Crystal  System  Method  Remark  C_Q(⁹¹Zr) [MHz]
monoclinic zirconia  Tc-on-Zr substitution, charge +1, spin 1, about C1 symmetry, nucleus: Zr with 7 O at 2.04 to 2.28 Å, 3.43 Å from the atom with the most spin  r2SCAN on HSE06 geometries  not checked against measurements  -23.6